First-principles data

Crystal & System & Method & Remark & Result \\
\hline
H-terminated Si$_{0.5}$Ge$_{0.5}$(100)-(2×1) (one H per dimer atom) & reaction Ge-H* + SiHCl3 → Ge-SiHCl2* + HCl, 1.22 nm² surface unit cell, gas-phase pressure of 10 Pa & transition-state theory on HSE06-D3(BJ)//r2SCAN+rVV10 & r2SCAN+rVV10 missed its lab check on sticking probabilities; an upper limit; one random arrangement of the alloy; other bonds change too; with estimated vibrations & log10 of the first-order rate constant for reaction of the adsorbed species, in s⁻¹, at 250 °C -4.1 \\
gaseous NbF5 & name: niobium pentafluoride & ωB97M-V//ωB97X-D3(BJ) & - & change in cation energy upon geometry optimization from the neutral structure -1.83 eV; change in anion energy upon geometry optimization from the neutral structure -0.72 eV \\
surface reaction MoOBr_ads → MoBr_ads + O_ads on single-crystal Mo(321) & - & RPBE//rev-vdW-DF2 & this method puts whole depositions too far uphill & reaction energy relative to isolated adsorbed species, without coadsorbate interactions -0.19 eV \\
Pt-substitutional Au in freestanding ML 1T-PtSe$_{2}$ & - & r2SCAN+rVV10 & not checked against measurements & formation energy when neutral (from fcc Au and fcc Pt) 1.94 eV \\
one Ag atom on suspended single-layer h-BN with a 21.8° tilt GB made of 5-7 rings, N-N bonded & - & HSE06+rVV10 on r2SCAN+rVV10 geometries & not checked against measurements & penetration barrier from above, relative to the landing site 5.45 eV; permeation barrier through the sheet from the lower side, relative to the adsorption site where the atom lands 5.42 eV \\
amorphous SiO2 of low density & one Xe atom, at one cell's bottleneck, in a ring of 9 Si and 9 O atoms, centred 2.56 Å from the nearest atom of the undisturbed glass, closest contact Xe to O 2.98 Å, at the transition state & r2SCAN+rVV10 & the glass is a bond-switching model & Xe Bader charge 0.04 e; maximum displacement magnitude among the glass matrix atoms 0.43 angstrom; ΔE$_{strain}$ of the amorphous host 0.31 eV \\
amorphous Al2O3 with 7.2 OH per nm², carrying the product of Mo(C6H6)2 → Mo(C6H6)* + C6H6 & H2 adsorbed, 1.11 nm² cell & r2SCAN+rVV10 & not checked against measurements; one patch of a glass that a learned potential made; the precursor's own reaction is doubtful; the slab has a lower form & ΔE$_{ads}$ for the molecularly adsorbed state (negative = stable) -0.40 eV \\
2×1-reconstructed clean Si(001) & reaction SiH3Cl(g) → SiH2Cl* + H* (dissociative adsorption) at neighbouring atoms of two dimers in one row (bare Si and bare Si), 2.36 nm² supercell & rev-vdW-DF2//r2SCAN+rVV10 & r2SCAN+rVV10 missed its lab check on barriers; the path was followed in a higher electronic state & activation energy from the adsorbed state 0.31 eV; transition-state energy relative to the separated reactants -0.11 eV; barrier for the reverse reaction 1.77 eV \\
gaseous FeCl(CO)2 & name: dicarbonylchloroiron & ωB97M-V//ωB97X-D3(BJ) & spin-contaminated & contribution of iron 3d atomic orbitals to the molecular orbital holding the excess electron in the relaxed anion 44 %; contribution of carbon 2p atomic orbitals to the molecular orbital holding the excess electron in the relaxed anion 33 %; contribution of oxygen 2p atomic orbitals to the molecular orbital holding the excess electron in the relaxed anion 18 %; excess-electron MO fraction outside the free atoms' occupied AO shells (optimized anion) 4 %; RMS radius of the excess-electron orbital in the relaxed anion 1.7 angstrom \\
interstitial O$_{2}$ in a-InGaZnO with In:Ga:Zn = 2:1:2 & void-adjacent site whose q = 0 configuration is triplet O$_{2}$ bound end-on to Zn, O–Zn = 2.44 Å, distal O not metal-bound & r²SCAN & a learned potential made the glass; not checked against measurements, and a related check on crystals missed; one site in one model; includes a lasting rearrangement of the glass & charge-state transition level (0/-) under the CBM 0.42 eV \\
bare a-InGaZnO$_{4}$ & surface Ga atom (bonded to 3 O, and to C of the adsorbate; 1.5 Å below the adsorbate-free surface's top heavy atom) beside reacted GaMe3 (split into C2H6Ga (on O) and CH3 (on Ga)), adsorbed at a surface density of 0.86 × 10¹⁴ per cm² & HSE06 ΔSCF on r2SCAN+rVV10 geometries & its lab check passed, but had no case like this; one small patch, and a learned potential made the glass; its calibration, in a metal, may not carry over; other products may be lower & binding energy E$_{b}$ of the gallium 2p3/2 level with respect to the vacuum level of the surface without adsorbates (calibrated to one measured line) 1122.41 eV \\
β-Si3N4(0001) with 6.0 NH2 and 6.0 NH per nm² & W atom (in Cl4W; bonded to 4 Cl, and to N of the surface) of the adsorbed product of the step N-H* + WCl5 → N-WCl4* + HCl, coverage 0.67 per nm² & r2SCAN on r2SCAN+rVV10 geometries & the product may have lower forms & ground-state Bader charge of W 2.21 e; Bader charge on W in the core-hole state, including the charge of the hole 1.99 e; W local magnetic moment (spin part, ground state) 0.84 μB; on-site spin magnetic moment μ$_{s}$ of W (XPS final state, with core hole) 0.75 μB; increase in the adsorbate's Bader electron population with the core hole (an overestimate of the charge transfer) 0.50 \\
hafnium–ligand bond scission Hf(N(CH$_{3}$)$_{2}$)(NH$_{3}$)* → Hf(NH$_{3}$)* + N(CH$_{3}$)$_{2}$* on Hf/N-terminated HfN(100) & - & RPBE//rev-vdW-DF2 & the program warned about an electronic state & activation energy (E$_{a}$) relative to the adsorbed reactant state 1.19 eV \\
amorphous mixed oxide of indium, gallium and zinc in the atomic proportions 1:3:2 & Zn atom (bonded to 4 O at 1.89 to 2.01 Å), melt-quench model no. 1, without defects & LAK on r2SCAN geometries & such values missed their lab check; a learned potential made the glass; the sign means little, as η is near 1 & C_Q (e²qQ/h) of ⁶⁷Zn 17.0 MHz \\
zinc blende Al0.75Sc0.25N with Be on 4.17% of the cation sites and O on 4.17% of the anion sites & stress-free, one quasi-random Al34Sc12Be2N46O2 cell & LDA & the same calculation in HSE06 missed its lab check & calculated energy band gap (counting any defect levels) 2.8 eV \\
gas-phase reaction Rh(CH$_{2}$CHCH$_{2}$)(CO)$_{2}$ + HCOOH → Rh(HCOO)(CO)$_{2}$ + CH$_{3}$CHCH$_{2}$ & - & PBE0-D3(BJ)//ωB97X-D3(BJ) & the same calculation in ωB97M-V missed its lab check on activation energies; part of the path wasn't followed, so the barrier may be higher & 298 K activation enthalpy for the singlet channel measured from the separated-reactant asymptote 54.9 kJ mol⁻¹ \\